Calculated properties

an NMR calculation (GIPAW in r²SCAN-L, calibrated on measured shifts) predicts that dolomite CaMg(CO3)2 [R-3] (element: C) has an average ¹³C NMR chemical shift of 166.9 ppm. an NMR calculation (GIPAW in r²SCAN-L, calibrated on measured shifts) gives Al2CS [I-42d] an average ¹³C NMR chemical shift of 59.5 ppm.